Relaxed structures from a DFT study of CF3CO adsorbed on Ir(111) precovered with 2.9 I per nm²

They can include metastable forms and reference structures, such as a clean host or a free molecule. Learned potentials proposed many of the starting structures, and made any amorphous part.

A slab (C2F3I3Ir96O), relaxed in rev-vdW-DF2 with the first 64 atoms held:
105
Lattice="10.9144 0 0 -5.4572 9.4522 0 0 0 27.5" pbc="T T F"
Ir 1.364 0.788 6
Ir 4.093 0.788 6
Ir 6.822 0.788 6
Ir 9.55 0.788 6
Ir 0 3.151 6
Ir 2.729 3.151 6
Ir 5.457 3.151 6
Ir 8.186 3.151 6
Ir -1.364 5.514 6
Ir 1.364 5.514 6
Ir 4.093 5.514 6
Ir 6.822 5.514 6
Ir -2.729 7.877 6
Ir 0 7.877 6
Ir 2.729 7.877 6
Ir 5.457 7.877 6
Ir 0 0 8.228
Ir 2.729 0 8.228
Ir 5.457 0 8.228
Ir 8.186 0 8.228
Ir -1.364 2.363 8.228
Ir 1.364 2.363 8.228
Ir 4.093 2.363 8.228
Ir 6.822 2.363 8.228
Ir -2.729 4.726 8.228
Ir 0 4.726 8.228
Ir 2.729 4.726 8.228
Ir 5.457 4.726 8.228
Ir -4.093 7.089 8.228
Ir -1.364 7.089 8.228
Ir 1.364 7.089 8.228
Ir 4.093 7.089 8.228
Ir 0 1.575 10.456
Ir 2.729 1.575 10.456
Ir 5.457 1.575 10.456
Ir 8.186 1.575 10.456
Ir -1.364 3.938 10.456
Ir 1.364 3.938 10.456
Ir 4.093 3.938 10.456
Ir 6.822 3.938 10.456
Ir -2.729 6.301 10.456
Ir 0 6.301 10.456
Ir 2.729 6.301 10.456
Ir 5.457 6.301 10.456
Ir -4.093 8.665 10.456
Ir -1.364 8.665 10.456
Ir 1.364 8.665 10.456
Ir 4.093 8.665 10.456
Ir 1.364 0.788 12.684
Ir 4.093 0.788 12.684
Ir 6.822 0.788 12.684
Ir 9.55 0.788 12.684
Ir 0 3.151 12.684
Ir 2.729 3.151 12.684
Ir 5.457 3.151 12.684
Ir 8.186 3.151 12.684
Ir -1.364 5.514 12.684
Ir 1.364 5.514 12.684
Ir 4.093 5.514 12.684
Ir 6.822 5.514 12.684
Ir -2.729 7.877 12.684
Ir 0 7.877 12.684
Ir 2.729 7.877 12.684
Ir 5.457 7.877 12.684
Ir 0.009 0.001 14.906
Ir 5.464 -0.001 14.897
Ir 8.191 0.005 14.889
Ir -1.354 2.359 14.939
Ir 1.369 2.36 14.892
Ir 6.835 2.377 14.918
Ir -2.716 4.73 14.89
Ir -0.002 4.723 14.879
Ir 2.738 4.722 14.899
Ir 5.477 4.721 14.912
Ir -4.09 7.088 14.939
Ir -1.36 7.08 14.888
Ir 1.384 7.094 14.935
Ir 4.104 7.087 14.893
Ir -2.726 9.446 14.89
Ir 4.103 2.358 14.962
Ir -0.018 1.608 17.11
Ir 2.762 1.581 17.1
Ir 5.437 1.568 17.105
Ir 8.234 1.576 17.086
Ir 4.082 3.904 17.101
Ir 6.82 3.932 17.096
Ir 1.343 3.95 17.068
Ir 0.023 6.302 17.056
Ir 2.702 6.311 17.107
Ir 5.491 6.325 17.087
Ir -4.06 8.613 17.104
Ir -1.356 8.629 17.067
Ir 1.371 8.623 17.105
Ir 4.107 8.66 17.061
Ir -1.33 3.955 17.198
Ir -2.685 6.299 17.199
C -2.381 4.906 18.769
O 7.401 4.26 19.054
I 1.369 0.778 19.327
I 6.85 0.774 19.319
I 4.099 5.524 19.319
F -0.517 5.98 19.897
C -1.684 5.313 20.076
F -1.405 4.22 20.831
F -2.489 6.117 20.818

A slab (C2F3I3Ir96O), relaxed in rev-vdW-DF2 with the first 64 atoms held:
105
Lattice="10.9144 0 0 -5.4572 9.4522 0 0 0 27.5" pbc="T T F"
Ir 1.364 0.788 6
Ir 4.093 0.788 6
Ir 6.822 0.788 6
Ir 9.55 0.788 6
Ir 0 3.151 6
Ir 2.729 3.151 6
Ir 5.457 3.151 6
Ir 8.186 3.151 6
Ir -1.364 5.514 6
Ir 1.364 5.514 6
Ir 4.093 5.514 6
Ir 6.822 5.514 6
Ir -2.729 7.877 6
Ir 0 7.877 6
Ir 2.729 7.877 6
Ir 5.457 7.877 6
Ir 0 0 8.228
Ir 2.729 0 8.228
Ir 5.457 0 8.228
Ir 8.186 0 8.228
Ir -1.364 2.363 8.228
Ir 1.364 2.363 8.228
Ir 4.093 2.363 8.228
Ir 6.822 2.363 8.228
Ir -2.729 4.726 8.228
Ir 0 4.726 8.228
Ir 2.729 4.726 8.228
Ir 5.457 4.726 8.228
Ir -4.093 7.089 8.228
Ir -1.364 7.089 8.228
Ir 1.364 7.089 8.228
Ir 4.093 7.089 8.228
Ir 0 1.575 10.456
Ir 2.729 1.575 10.456
Ir 5.457 1.575 10.456
Ir 8.186 1.575 10.456
Ir -1.364 3.938 10.456
Ir 1.364 3.938 10.456
Ir 4.093 3.938 10.456
Ir 6.822 3.938 10.456
Ir -2.729 6.301 10.456
Ir 0 6.301 10.456
Ir 2.729 6.301 10.456
Ir 5.457 6.301 10.456
Ir -4.093 8.665 10.456
Ir -1.364 8.665 10.456
Ir 1.364 8.665 10.456
Ir 4.093 8.665 10.456
Ir 1.364 0.788 12.684
Ir 4.093 0.788 12.684
Ir 6.822 0.788 12.684
Ir 9.55 0.788 12.684
Ir 0 3.151 12.684
Ir 2.729 3.151 12.684
Ir 5.457 3.151 12.684
Ir 8.186 3.151 12.684
Ir -1.364 5.514 12.684
Ir 1.364 5.514 12.684
Ir 4.093 5.514 12.684
Ir 6.822 5.514 12.684
Ir -2.729 7.877 12.684
Ir 0 7.877 12.684
Ir 2.729 7.877 12.684
Ir 5.457 7.877 12.684
Ir 2.726 0.003 14.893
Ir 5.462 0.009 14.916
Ir -1.34 2.37 14.943
Ir 1.371 2.379 14.936
Ir 4.087 2.352 14.919
Ir 6.828 2.36 14.893
Ir 0.02 4.726 14.91
Ir 2.748 4.724 14.914
Ir 5.462 4.724 14.881
Ir 8.183 4.716 14.918
Ir -4.083 7.095 14.935
Ir -1.355 7.085 14.886
Ir 1.37 7.067 14.916
Ir 4.083 7.078 14.9
Ir -5.455 9.448 14.897
Ir 2.733 9.441 14.883
Ir 5.491 1.509 17.11
Ir 8.209 1.534 17.071
Ir -0.04 1.569 17.118
Ir 2.764 1.566 17.09
Ir -1.362 3.893 17.107
Ir 1.388 3.942 17.122
Ir 4.111 3.937 17.067
Ir 6.849 3.94 17.082
Ir -2.761 6.316 17.103
Ir 0.012 6.341 17.076
Ir 5.455 6.316 17.064
Ir -4.094 8.618 17.101
Ir 4.06 8.639 17.076
Ir -1.337 8.663 17.062
Ir 1.387 8.662 17.08
Ir 2.736 6.297 17.293
C 2.401 5.59 19.066
O 1.767 4.496 19.207
I 1.38 0.772 19.32
I 5.5 3.143 19.323
I -1.402 5.544 19.317
F 3.912 7.003 20.302
C 2.794 6.259 20.404
F 1.785 7.072 20.809
F 3 5.342 21.378

A slab (C2F3I3Ir96O), relaxed in rev-vdW-DF2 with the first 64 atoms held:
105
Lattice="10.9144 0 0 -5.4572 9.4522 0 0 0 27.5" pbc="T T F"
Ir 1.364 0.788 6
Ir 4.093 0.788 6
Ir 6.822 0.788 6
Ir 9.55 0.788 6
Ir 0 3.151 6
Ir 2.729 3.151 6
Ir 5.457 3.151 6
Ir 8.186 3.151 6
Ir -1.364 5.514 6
Ir 1.364 5.514 6
Ir 4.093 5.514 6
Ir 6.822 5.514 6
Ir -2.729 7.877 6
Ir 0 7.877 6
Ir 2.729 7.877 6
Ir 5.457 7.877 6
Ir 0 0 8.228
Ir 2.729 0 8.228
Ir 5.457 0 8.228
Ir 8.186 0 8.228
Ir -1.364 2.363 8.228
Ir 1.364 2.363 8.228
Ir 4.093 2.363 8.228
Ir 6.822 2.363 8.228
Ir -2.729 4.726 8.228
Ir 0 4.726 8.228
Ir 2.729 4.726 8.228
Ir 5.457 4.726 8.228
Ir -4.093 7.089 8.228
Ir -1.364 7.089 8.228
Ir 1.364 7.089 8.228
Ir 4.093 7.089 8.228
Ir 0 1.575 10.456
Ir 2.729 1.575 10.456
Ir 5.457 1.575 10.456
Ir 8.186 1.575 10.456
Ir -1.364 3.938 10.456
Ir 1.364 3.938 10.456
Ir 4.093 3.938 10.456
Ir 6.822 3.938 10.456
Ir -2.729 6.301 10.456
Ir 0 6.301 10.456
Ir 2.729 6.301 10.456
Ir 5.457 6.301 10.456
Ir -4.093 8.665 10.456
Ir -1.364 8.665 10.456
Ir 1.364 8.665 10.456
Ir 4.093 8.665 10.456
Ir 1.364 0.788 12.684
Ir 4.093 0.788 12.684
Ir 6.822 0.788 12.684
Ir 9.55 0.788 12.684
Ir 0 3.151 12.684
Ir 2.729 3.151 12.684
Ir 5.457 3.151 12.684
Ir 8.186 3.151 12.684
Ir -1.364 5.514 12.684
Ir 1.364 5.514 12.684
Ir 4.093 5.514 12.684
Ir 6.822 5.514 12.684
Ir -2.729 7.877 12.684
Ir 0 7.877 12.684
Ir 2.729 7.877 12.684
Ir 5.457 7.877 12.684
Ir 2.736 0 14.893
Ir 1.376 2.347 14.933
Ir 4.101 2.364 14.902
Ir 9.553 2.356 14.892
Ir 0.007 4.719 14.877
Ir 2.735 4.741 14.895
Ir 5.456 4.726 14.895
Ir 8.183 4.724 14.89
Ir -1.373 7.096 14.934
Ir 1.372 7.084 14.889
Ir 4.095 7.081 14.948
Ir 6.819 7.085 14.9
Ir 0.017 9.44 14.926
Ir 2.725 9.435 14.914
Ir 5.456 9.447 14.889
Ir 6.828 2.357 14.964
Ir 0.046 1.603 17.105
Ir 2.707 1.606 17.107
Ir 5.486 1.599 17.108
Ir 8.177 1.594 17.105
Ir -1.329 3.945 17.062
Ir 6.83 3.907 17.104
Ir 1.367 3.95 17.067
Ir 4.073 3.956 17.069
Ir -2.68 6.304 17.101
Ir -0.013 6.26 17.051
Ir 5.438 6.307 17.108
Ir -1.357 8.617 17.102
Ir 1.369 8.636 17.118
Ir 4.132 8.644 17.078
Ir -4.078 8.661 17.059
Ir 2.72 6.297 17.287
C 2.243 6.925 19.059
O 1.633 8.034 19.2
I 4.095 0.781 19.321
I 9.609 0.821 19.322
I 6.836 5.517 19.331
F 2.983 4.969 20.268
C 2.569 6.241 20.405
F 3.566 6.932 21.025
F 1.495 6.24 21.226

A slab (C2F3I3Ir96O), relaxed in rev-vdW-DF2 with the first 64 atoms held:
105
Lattice="10.9144 0 0 -5.4572 9.4522 0 0 0 27.5" pbc="T T F"
Ir 1.364 0.788 6
Ir 4.093 0.788 6
Ir 6.822 0.788 6
Ir 9.55 0.788 6
Ir 0 3.151 6
Ir 2.729 3.151 6
Ir 5.457 3.151 6
Ir 8.186 3.151 6
Ir -1.364 5.514 6
Ir 1.364 5.514 6
Ir 4.093 5.514 6
Ir 6.822 5.514 6
Ir -2.729 7.877 6
Ir 0 7.877 6
Ir 2.729 7.877 6
Ir 5.457 7.877 6
Ir 0 0 8.228
Ir 2.729 0 8.228
Ir 5.457 0 8.228
Ir 8.186 0 8.228
Ir -1.364 2.363 8.228
Ir 1.364 2.363 8.228
Ir 4.093 2.363 8.228
Ir 6.822 2.363 8.228
Ir -2.729 4.726 8.228
Ir 0 4.726 8.228
Ir 2.729 4.726 8.228
Ir 5.457 4.726 8.228
Ir -4.093 7.089 8.228
Ir -1.364 7.089 8.228
Ir 1.364 7.089 8.228
Ir 4.093 7.089 8.228
Ir 0 1.575 10.456
Ir 2.729 1.575 10.456
Ir 5.457 1.575 10.456
Ir 8.186 1.575 10.456
Ir -1.364 3.938 10.456
Ir 1.364 3.938 10.456
Ir 4.093 3.938 10.456
Ir 6.822 3.938 10.456
Ir -2.729 6.301 10.456
Ir 0 6.301 10.456
Ir 2.729 6.301 10.456
Ir 5.457 6.301 10.456
Ir -4.093 8.665 10.456
Ir -1.364 8.665 10.456
Ir 1.364 8.665 10.456
Ir 4.093 8.665 10.456
Ir 1.364 0.788 12.684
Ir 4.093 0.788 12.684
Ir 6.822 0.788 12.684
Ir 9.55 0.788 12.684
Ir 0 3.151 12.684
Ir 2.729 3.151 12.684
Ir 5.457 3.151 12.684
Ir 8.186 3.151 12.684
Ir -1.364 5.514 12.684
Ir 1.364 5.514 12.684
Ir 4.093 5.514 12.684
Ir 6.822 5.514 12.684
Ir -2.729 7.877 12.684
Ir 0 7.877 12.684
Ir 2.729 7.877 12.684
Ir 5.457 7.877 12.684
Ir -1.346 2.368 14.938
Ir 1.374 2.36 14.89
Ir 4.09 2.358 14.912
Ir 6.826 2.368 14.881
Ir 0.003 4.721 14.906
Ir 2.74 4.736 14.913
Ir 5.462 4.712 14.886
Ir 8.179 4.715 14.901
Ir -1.365 7.076 14.891
Ir 1.364 7.074 14.917
Ir 4.112 7.076 14.919
Ir 0.017 9.442 14.913
Ir 2.735 9.443 14.894
Ir 5.452 9.441 14.919
Ir -2.726 9.451 14.894
Ir -4.086 7.081 14.955
Ir 5.477 1.545 17.055
Ir -0.022 1.593 17.106
Ir 2.782 1.591 17.098
Ir 8.175 1.592 17.073
Ir -1.368 3.891 17.106
Ir 1.412 3.928 17.067
Ir 2.737 6.248 17.093
Ir -2.739 6.309 17.092
Ir 0.03 6.299 17.09
Ir 5.47 6.315 17.113
Ir -4.065 8.637 17.101
Ir -1.338 8.665 17.064
Ir 1.333 8.688 17.107
Ir 4.109 8.687 17.085
Ir 4.109 3.913 17.197
Ir 6.807 3.897 17.18
C 5.471 4.321 18.767
O 5.494 5.623 19.062
I 1.4 0.79 19.324
I -1.362 5.506 19.316
I 2.741 7.884 19.311
F 5.454 2.164 19.884
C 5.466 3.507 20.07
F 4.378 3.813 20.822
F 6.564 3.793 20.819

A slab (C2F3I3Ir96O), relaxed in rev-vdW-DF2 with the first 64 atoms held:
105
Lattice="10.9144 0 0 -5.4572 9.4522 0 0 0 27.5" pbc="T T F"
Ir 1.364 0.788 6
Ir 4.093 0.788 6
Ir 6.822 0.788 6
Ir 9.55 0.788 6
Ir 0 3.151 6
Ir 2.729 3.151 6
Ir 5.457 3.151 6
Ir 8.186 3.151 6
Ir -1.364 5.514 6
Ir 1.364 5.514 6
Ir 4.093 5.514 6
Ir 6.822 5.514 6
Ir -2.729 7.877 6
Ir 0 7.877 6
Ir 2.729 7.877 6
Ir 5.457 7.877 6
Ir 0 0 8.228
Ir 2.729 0 8.228
Ir 5.457 0 8.228
Ir 8.186 0 8.228
Ir -1.364 2.363 8.228
Ir 1.364 2.363 8.228
Ir 4.093 2.363 8.228
Ir 6.822 2.363 8.228
Ir -2.729 4.726 8.228
Ir 0 4.726 8.228
Ir 2.729 4.726 8.228
Ir 5.457 4.726 8.228
Ir -4.093 7.089 8.228
Ir -1.364 7.089 8.228
Ir 1.364 7.089 8.228
Ir 4.093 7.089 8.228
Ir 0 1.575 10.456
Ir 2.729 1.575 10.456
Ir 5.457 1.575 10.456
Ir 8.186 1.575 10.456
Ir -1.364 3.938 10.456
Ir 1.364 3.938 10.456
Ir 4.093 3.938 10.456
Ir 6.822 3.938 10.456
Ir -2.729 6.301 10.456
Ir 0 6.301 10.456
Ir 2.729 6.301 10.456
Ir 5.457 6.301 10.456
Ir -4.093 8.665 10.456
Ir -1.364 8.665 10.456
Ir 1.364 8.665 10.456
Ir 4.093 8.665 10.456
Ir 1.364 0.788 12.684
Ir 4.093 0.788 12.684
Ir 6.822 0.788 12.684
Ir 9.55 0.788 12.684
Ir 0 3.151 12.684
Ir 2.729 3.151 12.684
Ir 5.457 3.151 12.684
Ir 8.186 3.151 12.684
Ir -1.364 5.514 12.684
Ir 1.364 5.514 12.684
Ir 4.093 5.514 12.684
Ir 6.822 5.514 12.684
Ir -2.729 7.877 12.684
Ir 0 7.877 12.684
Ir 2.729 7.877 12.684
Ir 5.457 7.877 12.684
Ir 5.455 0 14.896
Ir 1.371 2.36 14.896
Ir 6.823 2.361 14.895
Ir -2.726 4.728 14.886
Ir 0.001 4.726 14.889
Ir 2.748 4.716 14.902
Ir 5.463 4.73 14.886
Ir -1.369 7.086 14.899
Ir 1.357 7.094 14.929
Ir 4.112 7.079 14.894
Ir -2.732 9.449 14.898
Ir 2.731 9.446 14.893
Ir 5.462 9.438 14.898
Ir -1.356 2.355 14.959
Ir 4.1 2.362 14.969
Ir 6.823 7.08 14.955
Ir 6.839 3.927 17.045
Ir -0.015 1.58 17.105
Ir 2.762 1.585 17.111
Ir 5.442 1.586 17.105
Ir 8.221 1.58 17.1
Ir -1.353 3.903 17.099
Ir 1.387 3.944 17.062
Ir 4.098 3.94 17.134
Ir -2.751 6.305 17.101
Ir 0.051 6.304 17.099
Ir 2.72 6.304 17.055
Ir -4.096 8.616 17.104
Ir 1.38 8.616 17.099
Ir 4.1 8.635 17.068
Ir -1.357 8.655 17.061
Ir 5.439 6.28 17.302
C 4.993 5.624 19.076
O 4.407 4.506 19.215
I 1.38 0.801 19.332
I 6.83 0.775 19.33
I -1.326 5.505 19.326
C 5.242 6.378 20.405
F 6.525 6.798 20.506
F 4.445 7.475 20.471
F 4.979 5.616 21.484
